| formula | space group | system | functional | result |
|---|---|---|---|---|
| LiNa2F3 | P-3m1 | -1% (0001) biaxial strain | HSE06@PBE | calculated minimum direct band gap 8.860 eV |
| In2PAs | Pm | +0.5% (001) biaxial strain | GGA-PBEsol | lattice parameter a 7.364 Å; cell parameter along the b axis 4.252 Å; c-axis length 10.34 Å; density 5.164 g/cm³; ⟨dNN⟩ 2.579 Å; min. In–1NN distance 2.550 Å |